| Compound | Symmetry | Theory | States at Fermi level with spin-orbit coupling [per eV per atom] |
|---|---|---|---|
| Au4InP10 | R3m, No. 160 | DFT-r2SCAN | 0.28 |